Q: What does mBJ give for a neutral Ga vacancy (next to 4 As) in Ga2AlAs2Sb (space group Imm2) (30-atom cell) (remark: doubtful: the moment doesn't fit the electron count, so bands are partly filled on this k-mesh)?
A: The net spin magnetization integrated over the cell is 1.125 μ_B and the maximum site-projected spin moment is 0.094 μ_B.

Task: estimate the optB88-vdW result for a (100)-oriented film of NaGa4 (~8 Å thick) (remark: doubtful).
Answer: DOS near EF (about ±0.2 eV) 0.429 states/eV per atom

Task: estimate the DFT (LDA) result for the (001) facet of cobalt antimony sulfide (space group P2_13, cubic) (11.5-Å-thick slab).
Answer: electron affinity (EA) 4.7 eV

Q: What does PBE+D3(BJ) give for the V_Mo^0 defect in WMoSe4 (space group P-6m2, hexagonal) (referenced to the elemental phases, 24 atoms per supercell, biaxial ε∥ = +0.75% in (0001))?
A: The formation enthalpy is 5.3 eV.

Q: What does DFT-PBE give for GaScP2 (space group P4/mmm, tetragonal)?
A: The length of lattice vector a is 3.691 Å, the c-axis lattice parameter is 5.424 Å, the theoretical density is 3.969 g/cc, the mean nearest-neighbour (NN) spacing is 2.610 Å and the average distance between P and its 6 nearest neighbours is 2.644 Å.

Q: What does DFT-PBEsol give for the (010) facet of Pd3P (space group Pnma, orthorhombic) (7.4-Å-thick slab)?
A: The vacuum work function is 4.8 eV.

Task: estimate the DFT-PBE result for the (010) surface of ScAlGaN3 (space group C2/c) (9.3 Å film).
Answer: ionisation energy 4.2 eV

Q: What does PBE+D3(BJ) give for the (010) surface of In2AlPAs2 (space group Cm) (6.2 Å film)?
A: The ionisation energy is 5.2 eV.

Q: What does rSCAN give for a (110)-oriented film of molybdenum (~9 Å thick)?
A: The DOS near EF (about ±0.2 eV) is 0.865 states/eV per atom.

Task: estimate the GLLB-SC result for the (110) facet of chalcopyrite copper aluminum disulfide (5.7-Å-thick slab).
Answer: calculated Eg (direct) 2.835 eV
As measured, bulk CuAlS2 (I-42d) has a band gap of 3.45 eV.

Q: What does HSE06@PBE give for a nanosheet of In2SeS (space group P3m1, trigonal) (2-layer)?
A: The electron affinity (EA) is 4.3 eV.

Task: estimate the DFT-PBEsol result for the (111) facet of rubidium hexabromoantimonate(IV) (space group Fm-3m, cubic) (12.3-Å-thick slab).
Answer: surface energy γ 0.1 J/m^2

Q: What does SevenNet-l3i5 (machine-learned potential) give for the O_C defect (next to 6 Ta) in Ta2TiC3 (space group C2/m, monoclinic) (-0.75% (11-20) biaxial strain ({110} of the parent cubic lattice), 1 out of 12 replaced)?
A: The energy of substitution is -1.2 eV.

Q: What does HSE06@PBE give for the (001) facet of tetragonal gamma-lithium aluminate (9.4-Å-thick slab)?
A: The ionisation energy is 7.6 eV.

Task: estimate the DFT-PBE result for the (11-20) surface of delafossite PdCoO2 (space group R-3m) (8.6 Å film).
Answer: mean nearest-neighbour (NN) spacing 1.908 Å, slab thickness between the outermost nuclei 7.119 Å and shortest nearest-neighbor distance 1.846 Å

Task: estimate the DFT (LDA) result for the (001) surface of PbGeO3 (space group C2/m) (6.7 Å film).
Answer: electron affinity (EA) 4.3 eV